Computed values

crystal & case & method & remark & result \\
\hline
hydroxylated (101) surface of α-cristobalite SiO$_2$, 4.9 OH nm⁻², all single silanols & reaction O-SbCl2* + H2S → O-SbCl(SH)* + HCl (co-reactant's ligand exchange; following O-H* + SbCl3 → O-SbCl2* + HCl; the grafted Sb is bonded to one O of the surface), in-plane supercell area 1.63 nm² & transition-state theory on ωB97M-V//r2SCAN+rVV10 & r2SCAN+rVV10 missed its lab check on barriers; a higher saddle may lie on the way & log10 r (r in s⁻¹ per free site), from the gas phase at 1 Torr and 100 °C -5.2; log10 r (r in s⁻¹ per free site), from the gas phase at 1 Torr and 200 °C -3.8; log10 r (r in s⁻¹ per free site), from the gas phase at 1 Torr and 300 °C -2.9; log10 r (r in s⁻¹ per free site), from the gas phase at 1 Torr and 400 °C -2.2; base-10 logarithm of the rate constant (s⁻¹) at 100 °C, with the adsorbed state as the initial state -0.7; base-10 logarithm of the rate constant (s⁻¹) at 200 °C, with the adsorbed state as the initial state 1.7 \\
H-terminated Si(110) (one H per surface Si atom) & etch step (*Si)(*SiH)2Si(CH3) + HCl(g) → (*Si)(*SiH)SiCl(CH3) + *SiH2 (HCl breaking the Si-Si chain bond), A$_{cell}$ = 1.25 nm² & transition-state theory on HSE06-D3(BJ)//r2SCAN+rVV10 & r2SCAN+rVV10 missed its lab check on barriers & log₁₀ of the barrier-crossing rate (s⁻¹ per free site) from the gas phase at 25 °C and 1 Torr -27.1; log₁₀ of the barrier-crossing rate (s⁻¹ per free site) from the gas phase at 250 °C and 1 Torr -14.3; log₁₀ of the barrier-crossing rate (s⁻¹ per free site) from the gas phase at 600 °C and 1 Torr -7.4; log10 of the forward rate constant (s⁻¹) at 25 °C, starting from the adsorbed reactant -21.2; log10 of the forward rate constant (s⁻¹) at 250 °C, starting from the adsorbed reactant -7.3 \\
adsorbate-free Ge(001)-(2×1) & reaction SiCl4(g) → SiCl3* + Cl* (dissociative adsorption; the two halves go to neighbouring atoms of two dimers in one row) at whichever two nearby dimer atoms give the lowest path (bare Ge and bare Ge), in-plane supercell area 2.56 nm² & transition-state theory on RPBE//r2SCAN+rVV10 & r2SCAN+rVV10 missed its lab check on barriers; a lower path may exist & log10 r (r in s⁻¹ per free site), from the gas phase at 1 Torr and 300 °C -6.9; log10 r (r in s⁻¹ per free site), from the gas phase at 1 Torr and 400 °C -5.7; log10 r (r in s⁻¹ per free site), from the gas phase at 1 Torr and 500 °C -4.7 \\
β-Si$_3$N$_4$(10$\bar{1}$0) with NH$_2$ and NH coverages of 4.5 and 4.5 nm⁻² & etch step (*N)SiF3 + HF(g) → *NH + SiF4(g) (HF breaking the last Si-N back bond, with a neighbouring group of the surface as the proton's relay; once the site has reacted with 2 HF; the site also has a dative bond to *NH2), A$_{cell}$ = 1.32 nm² & transition-state theory on rev-vdW-DF2//r2SCAN+rVV10 & r2SCAN+rVV10 missed its lab check on barriers & log₁₀ of the barrier-crossing rate (s⁻¹ per free site) from the gas phase at 250 °C and 1 Torr -0.6; log₁₀ of the barrier-crossing rate (s⁻¹ per free site) from the gas phase at 600 °C and 1 Torr 1.9; log10 of the forward rate constant (s⁻¹) at 25 °C, starting from the adsorbed reactant -8.2; log10 of the forward rate constant (s⁻¹) at 250 °C, starting from the adsorbed reactant 2.1; log10 of the forward rate constant (s⁻¹) at 600 °C, starting from the adsorbed reactant 7.6 \\